Calculated properties

BiZr8Te15 (Cm, No. 8) / r2SCAN / density: 6.13 g/cm³ / energy above competing phases: 30 meV/atom / cohesive energy: 4.40 eV/atom / states at Fermi level: 0.24 per eV per atom
V2O5 (Fdd2, No. 43) / r2SCAN+rVV10 / density: 2.70 g/cm³ / energy above competing phases: 83 meV/atom / cohesive energy: 5.87 eV/atom; vs measured: V2O5 (Pmmn): cohesive energy 5.56 eV per atom; V2O5 (orthorhombic, Pmmn): density 3.35 g/cm³
NiPt2B (Pnma) / r2SCAN / density: 15.61 g/cm³ / energy above competing phases: 41 meV/atom / cohesive energy: 5.76 eV/atom / states at Fermi level: 0.58 per eV per atom
Ba5SiB2N6 (Imm2, No. 44) / r2SCAN+rVV10 / density: 4.89 g/cm³ / energy above competing phases: 108 meV/atom / cohesive energy: 5.22 eV/atom